Ba2AgSb [Fm-3m, No. 225], (001) plane strained biaxially by +1.5% by GGA-PBEsol → lowest Γ-point phonon frequency excluding acoustic modes (imaginary reported as negative) 52.82 cm-1
PbSiP2 [R3m, No. 160] by rev-vdW-DF2 → E_f 0.07 eV per atom
lithium niobite (LiNbO2), pressure: 1.5 GPa by r²SCAN → ΔV/V_0 -0.932 %
ordered ZnS0.5Te0.5 [P-4m2, No. 115] by rev-vdW-DF2 → average volume per atom 24.6 A^3/atom